- amorphous InGaZnO4 of low density (4.75 g/cm³), Zn atom (bonded to 4 O; 3.91 Å from the defect) at interstitial H (charge -1; as H on metal; nearest metals In at 1.8 Å, Ga at 2.7 Å, Zn at 2.8 Å, Ga at 3.1 Å and In at 3.3 Å): LAK on r2SCAN geometries (remark: such values missed their lab check; a learned potential made the glass; usually not the lowest form at this charge) ⁶⁷Zn NMR quadrupolar coupling parameter C_Q -28.6 MHz